Calculated properties

1. the reaction Si2H6* → SiH3SiH2* + H* on Si-terminated tetragonal MoSi2(112) precovered with 12.1 O per nm², 1.24 nm² cell: RPBE//rev-vdW-DF2 (remark: the layer has a lower arrangement that the search missed; the surface itself rearranges; may include a further rebuilding of the surface) E_TS − E(gas-phase reactant) 1.29 eV
2. reaction Ru(EtCp)(dmpd)* → Ru(EtCp)* + dmpd* on Ru(0001) precovered with 0.6 (EtCp) per nm², 1.59 nm² cell, dmpd: 2,4-dimethylpentadienyl: r2SCAN+rVV10//rev-vdW-DF2 (remark: the same calculation in rev-vdW-DF2 missed its lab check on clean surfaces' barriers; any barrier to entering the layer is left out; only an estimate, as no saddle converged) E_TS − E(gas-phase reactant) -0.75 eV
3. the reaction Ir(cod)(Cp)* → Ir(Cp)* + cod* on Ir(111), cod: 1,5-cyclooctadiene: RPBE//rev-vdW-DF2 (remark: DFT didn't follow the whole path) E_TS − E(gas-phase reactant) 2.67 eV
4. the reaction H2O2* → 2 OH* on Rh(111) precovered with 6.0 CH3C per nm², 1.01 nm² cell: optB88-vdW//rev-vdW-DF2 (remark: the same calculation in rev-vdW-DF2 missed its lab check on clean surfaces' barriers; any barrier to entering the layer is left out) E_TS − E(gas-phase reactant) -0.64 eV
5. HCN* → CN* + H* on Al/Ni-terminated NiAl(110) with 7.5 preadsorbed Al(CH₃) per nm², 0.94 nm² cell: rev-vdW-DF2 (remark: this method missed its lab check on clean surfaces' barriers; the barrier may be too high, as the path starts above the reactants' lowest state; the saddle has no imaginary mode on a rigid slab; the layer rearranges into a higher form than its reference, and a lower one may exist) E_TS − E(gas-phase reactant) 1.52 eV, ΔE_a,app (covered − clean), with gas-phase reference states 1.72 eV
6. the reaction Mo(CH2CHCH2)Cp(CO)2* → Mo(CH2CHCH)Cp(CO)2* + H* on Mo(110) precovered with 4.6 H per nm², 1.75 nm² cell: optB88-vdW//rev-vdW-DF2 (remark: the same calculation in rev-vdW-DF2 missed its lab check on clean surfaces' barriers) E_TS − E(gas-phase reactant) -4.16 eV, ΔE_a,app (covered − clean), with gas-phase reference states -0.06 eV
7. surface reaction Al(CH₂CHCH₂)(CH₃)₂_ads → Al(CH₃)₂_ads + CH₂CHCH₂_ads at the Al/Co-terminated (110) surface of CoAl: RPBE//rev-vdW-DF2 (remark: only an estimate, as no saddle converged) E_TS − E(gas-phase reactant) -1.25 eV
8. loss of one H atom from adsorbed CH₂NH to the surface, forming CHNH* and H*, on Si-terminated TaSi₂(10-12): RPBE//rev-vdW-DF2 E_TS − E(gas-phase reactant) -0.27 eV
9. dissociation of adsorbed SiH₃I into adsorbed SiH₃ and adsorbed I on the Si-terminated (021) surface of C49-TiSi₂ (indexed with a < c < b): RPBE//rev-vdW-DF2 (remark: it probably has a faster way to split; the saddle is mainly another motion than the bond's breaking; further bonds break past the saddle) E_TS − E(gas-phase reactant) 0.39 eV
10. bond scission in C₂H₂* forming CHC* + H* on Al-terminated θ-CuAl₂(001) after preadsorption of 13.7 O atoms nm⁻², 1.46 nm² cell: RPBE//rev-vdW-DF2 (remark: the layer has a lower arrangement that the search missed; the surface itself rearranges; counts from the reactant's rearranged layer; may include a further rebuilding of the surface) E_TS − E(gas-phase reactant) 1.92 eV, ΔE_a,app (covered − clean), with gas-phase reference states 2.04 eV
11. the reaction Ti(CH3CH(CH3)O)4* → Ti(CH3CH(CH3)O)3(CH3C(CH3)O)* + H* on Al-terminated Al3Ti(110) precovered with 5.9 CH3 per nm², 1.87 nm² cell: rev-vdW-DF2 (remark: this method missed its lab check on clean surfaces' barriers; the barrier may be too low, as DFT didn't follow the whole path) E_TS − E(gas-phase reactant) 0.88 eV
12. the reaction SiCl3N(C(CH3)(NCH3))(CH3)* → Me-amd* + SiCl3* on Co/Si-terminated CoSi(100), Me-amd: N,N'-dimethylacetamidinate: r2SCAN+rVV10//rev-vdW-DF2 (remark: the same calculation in rev-vdW-DF2 missed its lab check; DFT didn't follow the whole path; the slab's lower magnetic state isn't used) E_TS − E(gas-phase reactant) -1.27 eV